Compound; Symmetry; Case; Theory; Result
Mn2CrTaO6 (manganese chromium tantalum oxide); R3; at 600 K; r2SCAN+U; "lattice contribution to the thermal conductivity parallel to a 2.9 W/m·K; lattice thermal conductivity along the b axis 2.9 W/m·K; lattice thermal conductivity along [001] 3.0 W/m·K"
Sr3Al2MoO9; P-3m1; at 600 K; DFT-r2SCAN; "lattice contribution to the thermal conductivity parallel to a 4.5 W/m·K; lattice thermal conductivity along the b axis 4.5 W/m·K; lattice thermal conductivity along [001] 4.5 W/m·K"
theta-aluminium oxide; -; at 600 K; DFT-r2SCAN; "phonon thermal conductivity (κph) 17 W/m·K; isotopically pure κph 17 W/m·K; polycrystalline lattice thermal conductivity (100 nm grain size) 13 W/m·K; lattice thermal diffusivity 4.3 mm²/s; heat capacity at constant volume (Cv) 3.88 MJ/(m³ K); heat-capacity-weighted anharmonic linewidth-to-frequency ratio in percent 1.6"
Ga4GeSb2Te; I-42m; at 300 K; r2SCAN+rVV10; "phonon thermal conductivity (κph) 13 W/m·K; isotopically pure κph 14 W/m·K; polycrystalline lattice thermal conductivity (100 nm grain size) 5.9 W/m·K; lattice thermal diffusivity 9.4 mm²/s; heat capacity at constant volume (Cv) 1.44 MJ/(m³ K); heat-capacity-weighted anharmonic linewidth-to-frequency ratio in percent 0.76"
Sr3Ga4O9 (strontium gallium oxide); P-1; at 600 K; DFT-r2SCAN; "phonon thermal conductivity (κph) 1.3 W/m·K; isotopically pure κph 1.3 W/m·K; polycrystalline lattice thermal conductivity (100 nm grain size) 1.2 W/m·K; lattice thermal diffusivity 0.52 mm²/s; heat capacity at constant volume (Cv) 2.55 MJ/(m³ K); heat-capacity-weighted anharmonic linewidth-to-frequency ratio in percent 6.1"
güggenite (Cu2MgO3); -; at 600 K; DFT-r2SCAN; "phonon thermal conductivity (κph) 8.0 W/m·K; isotopically pure κph 8.1 W/m·K; polycrystalline lattice thermal conductivity (100 nm grain size) 5.0 W/m·K; lattice thermal diffusivity 2.0 mm²/s; heat capacity at constant volume (Cv) 3.91 MJ/(m³ K); heat-capacity-weighted anharmonic linewidth-to-frequency ratio in percent 3.9"
tristrontium aluminate; I4/mmm; at 300 K; DFT-r2SCAN; "phonon thermal conductivity (κph) 8.9 W/m·K; isotopically pure κph 9.0 W/m·K; polycrystalline lattice thermal conductivity (100 nm grain size) 6.5 W/m·K; lattice thermal diffusivity 3.6 mm²/s; heat capacity at constant volume (Cv) 2.51 MJ/(m³ K); heat-capacity-weighted anharmonic linewidth-to-frequency ratio in percent 1.8"
GeO5Sr3; P4/ncc; at 300 K; DFT-r2SCAN; "phonon thermal conductivity (κph) 2.3 W/m·K; isotopically pure κph 2.3 W/m·K; polycrystalline lattice thermal conductivity (100 nm grain size) 2.0 W/m·K; lattice thermal diffusivity 1.0 mm²/s; heat capacity at constant volume (Cv) 2.21 MJ/(m³ K); heat-capacity-weighted anharmonic linewidth-to-frequency ratio in percent 3.6"